Simulation summary

formula & system & functional & remark & rhodium 3d5/2 electron binding energy below the Fermi level after calibration against a single experimental peak [eV] & Rh 3d5/2 core-level shift with respect to the substrate line [eV] \\
\hline
bare Rh(111) & surface Rh atom (bonded to 9 Rh, and to C of the adsorbate; 0.1 Å above the adsorbate-free surface's top heavy atom; one of 4 alike) beside intact adsorbed hexafluorobutadiene, coverage 1.01 per nm² & RPBE ΔSCF on r2SCAN+rVV10 geometries & its lab check passed, but had no case like this & 307.15 & -0.07 \\